r²SCAN predicts that La<sub>2</sub>NbRh<sub>3</sub>As<sub>4</sub> [P-4m2] has a states at the Fermi level per eV per atom of its element (La 5d) of 0.24, a states at the Fermi level per eV per atom of its element (La 4f) of 0.045, a states at the Fermi level per eV per atom of its element (Nb 4d) of 0.76, a states at the Fermi level per eV per atom of its element (Rh 4d) of 0.34, a states at the Fermi level per eV per atom of its element (As 4s) of 0.037 and a states at the Fermi level per eV per atom of its element (As 4p) of 0.12.
r²SCAN predicts that TaAlGe [C2/c] has an interband ε2 (0.5 eV) of 29, an interband ε2 (0.75 eV) of 22, an interband ε2 (1 eV) of 19, an interband ε2 (1.25 eV) of 21, an interband ε2 (1.5 eV) of 22 and an interband ε2 (2 eV) of 20.
r²SCAN+U gives HfMoO4 [C2/m] a net magnetic moment of 0.0 μB/atom.
r²SCAN predicts that Sc<sub>3</sub>Sn [Pmmn] has a plasma frequency of 1.59 eV, a rms Fermi velocity of 2.37 ×10⁵ m/s, a resistivity times mean free path of 49.5 ×10⁻¹⁶ Ω m², a lowest plasma frequency of 1.43 eV, a highest plasma frequency of 1.83 eV and a resistivity times mean free path along best axis of 36.9 ×10⁻¹⁶ Ω m².
r²SCAN+U predicts that manganese metasilicate (MnSiO<sub>3</sub>) [Pbcn] has an electrons per atom (filled shells, Mn 3d) of 5.2, a band centre from the valence band top (filled shells, Mn 3d) of -2.48 eV, an electrons per atom (filled shells, Si 3p) of 0.9, a band centre from the valence band top (filled shells, Si 3p) of -6.07 eV, an electrons per atom (filled shells, O 2p) of 5.2 and a band centre from the valence band top (filled shells, O 2p) of -4.38 eV.
r²SCAN gives rhombohedral lanthanum oxyfluoride [R-3m] a mean Bader charge (La) of 2.21 e, a mean Bader charge (O) of -1.37 e and a mean Bader charge (F) of -0.84 e.
r²SCAN+rVV10 shifted to the HSE06 gap gives Rb<sub>2</sub>NbBr<sub>4</sub>Cl<sub>2</sub> [I4/mmm] a refractive index at 589 nm (across c) of 1.98 and a refractive index at 589 nm (along c) of 1.99.
r²SCAN+rVV10 predicts that MnCr<sub>2</sub>GeTe<sub>6</sub> [R3] has a resistivity times mean free path along worst axis of 58.8 ×10⁻¹⁶ Ω m² and a spin polarisation of current of 41 %.
r²SCAN gives Ba<sub>3</sub>Au<sub>2</sub>In<sub>3</sub> [Cmcm] a resistivity times mean free path along worst axis of 33.1 ×10⁻¹⁶ Ω m².
r²SCAN+rVV10 gives ThSe<sub>4</sub>Br<sub>6</sub> [P-1] an energy above hull of 18 meV/atom, a cohesive energy of 3.28 eV/atom, a density of 4.72 g/cm³ and a formation energy with spin-orbit coupling of -0.915 eV/atom.
r²SCAN+rVV10 gives Na<sub>2</sub>(NH<sub>3</sub>)<sub>8</sub>P<sub>3</sub>H<sub>3</sub> [P2<sub>1</sub>/m] a nearest neighbours (N–H) of 1.02 Å, a nearest neighbours (P–H) of 1.43 Å and a nearest neighbours (Na–N) of 2.46 Å.
r²SCAN gives Sc<sub>4</sub>Bi<sub>2</sub>AsP [P2/m] a nearest neighbours (Sc–P) of 2.70 Å, a nearest neighbours (Sc–As) of 2.74 Å and a nearest neighbours (Sc–Bi) of 2.97 Å.
r²SCAN+U predicts that chromium phosphate (CrPO<sub>4</sub>) [P-1] has a Curie Weiss temperature of 14 K.
r²SCAN gives Zr<sub>4</sub>O<sub>5</sub>N<sub>2</sub> [I4cm] an electron density of states mass of 0.85 m_e, an effective density of conduction states at 300 K of 2e+19 per cm³, a distance to the next conduction band of 0.39 eV, a hole mass of 1.9 m_e, a hole density of states mass of 4.0 m_e and an effective density of valence states at 300 K of 2e+20 per cm³.
r²SCAN gives CsIF<sub>8</sub> [P4/nmm] an electron mass (in the ab plane) of 1.3 m_e and an electron mass (along c) of 1.6 m_e.
r²SCAN gives Zr4CoCu3 [Pmm2] a formation energy of -0.2 eV/atom.